Computed values

Crystal, Space group, System, Theory, Remark, IP [eV], measured
ZrSnS4, P2/m, "sheet, 3 layers", HSE06, -, 7.17, -
In3NPAs, Imm2, "(100) facet, 4.0 Å thick layer", PBE, -, 4.60, -
stishovite (silica), P42/mnm, "(100) facet, 12.6 Å thick layer", r2SCAN, -, 9.00, SiO2 (amorphous): ionisation energy = 9.4 eV
hexagonal zinc sulfide, -, "(11-20) facet, 9.5 Å thick layer", LDA, -, 6.34, ZnS (phase not stated): ionisation energy = 7.5 eV (photothreshold)
BiSb3Se4Te2, Pm, "nanosheet, layer count 1", HSE06@PBE, -, 5.79, -
Bi3SbTe6, -, "V_{Te}[0] defect (site 4 of 6) in a sheet, 20 atoms per supercell", optB88-vdW, -, 4.72, -
In2O3 (indium oxide), -, "(0001) surface slab, roughly 10 angstroms thick", LDA, -, 7.05, -
InGaAl2Sb4, Cm, "(010) surface, 11.0 Å film", PBE+D3, -, 4.53, -
ordered CdS0.5Se0.5, R3m, "(11-20) facet, 8.6 Å thick layer", HSE06, -, 6.46, -
TiSe2 (titanium diselenide), -, nanosheet, PBE, -, 6.16, -
GeBiInSe4, -, nanosheet, r2SCAN, -, 5.91, -
Si2N2O (disilicon dinitride oxide), Cmc21, "(010) facet, 5.5 Å thick layer", HSE06@PBE, -, 7.24, -
Ta2O5 (tantalum pentoxide), Cmmm, "(010) facet, 13.0 Å thick layer", BLYP, -, 5.13, -
ordered InP0.5Sb0.5, R3m, "(11-20) facet, 8.9 Å thick layer", PBEsol, -, 4.76, -
CdSb (cadmium antimonide), Pbca, "(001) facet, 8.5 Å thick layer", r2SCAN, -, 4.65, -
vacancy-ordered double perovskite cesium hexabromoplatinate, Fm-3m, "(110) facet, 15.0 Å thick layer", PBEsol, -, 6.35, -
ScInF6, R-3, "(10-10) surface, 8.1 Å film", PBE, "doubtful: the cells may differ in a second way, such as a distortion that only some of them made, so their differences needn't come from the stated change", 8.85, -
2H-aluminum phosphide, -, "(11-20) facet, 9.7 Å thick layer", r2SCAN, -, 6.04, -
CuLiBr2, P-4m2, "nanosheet, 4-layer", PBE+D3(BJ), -, 5.45, -
Ga5P2As3, Imm2, "(100) surface, 7.9 Å film", HSE06@PBE, -, 5.51, -
beta-gallium oxide, C2/m, "(100) facet, 11.9 Å thick layer", RPBE, -, 7.02, -
3R-molybdenum diselenide, -, "nanosheet, 2-layer", rVV10, doubtful, 5.25, -
Hg2SeTe, R3m, "(11-20) surface, 4.6 Å film", HSE03, -, 5.54, -
ordered InSe0.75S0.25, C2/m, "nanosheet, layer count 1", r2SCAN+D3(BJ), doubtful, 6.35, -